First-principles data

| Compound | Symmetry | Case | expt. | Theory | Remark | Work function [eV] |
|---|---|---|---|---|---|---|
| rhombohedral FePtSi₄ | R3̄m | (112̄0) surface, 3.8 Å film | - | GGA-PBEsol | doubtful | 4.8 |
| FeCo3 | P-6m2 | (11-20) surface, 6.1 Å film | - | GGA-PBEsol | - | 4.5 |
| orthorhombic ordered NiGe₀.₅Si₀.₅ | Pmc2₁ | (010) surface, 17.2 Å film | - | LDA | - | 4.7 |
| tetragonal ordered MgSn₀.₅Si₀.₅N₂ | I4̄ | (100) surface, 7.1 Å film | - | optB88-vdW | - | 5.3 |
| TiCoSi | Pnma | (001) surface, 10.2 Å film | - | GGA-PBE | - | 3.8 |
| cubic ThB₁₂ (thorium dodecaboride) | Fm3̄m | (001) surface, 11.3 Å film | - | GGA-PBEsol | - | 5.0 |
| TaC (tantalum carbide) | - | (110) thin film, about 8 Å thick | - | rSCAN | - | 4.3 |
| fluorite-type CoSi2 | Fm-3m | (110) surface, 7.5 Å film | CoSi2 (Fm-3m): work function = 4.4 eV (approximate mid-value of reported values) | GGA-PBE | - | 5.0 |
| monoclinic HfZrTiSe₆ | Cm | two-dimensional (2D) nanosheet, 1 layer | - | PBE+D3(BJ) | doubtful | 5.3 |
| orthorhombic PdNi₃ | Pmmm | (110) surface, 4.1 Å film | - | GGA-PBEsol | - | 5.2 |
| marcasite-type copper diselenide | - | (010) surface, 15.6 Å film | - | GGA-PBE | - | 5.1 |
| cubic TaW₃ | Fm3̄m | (110) surface, 4.5 Å film | - | GGA-PBE | - | 4.5 |
| tetragonal Fe₂PBr | P4mm | two-dimensional (2D) nanosheet, 3 layers | - | PBE+D3(BJ) | doubtful | 5.4 |
| BC₈ | - | two-dimensional (2D) nanosheet, middle pair | - | RPBE | - | 5.3 |
| tetragonal CuSnO₂ | P4mm | two-dimensional (2D) nanosheet, 2 layers | - | LDA | doubtful | 5.0 |
| tetragonal VSb₂ (vanadium diantimonide) | I4/mcm | (101) surface, 10.5 Å film | - | LDA | - | 4.5 |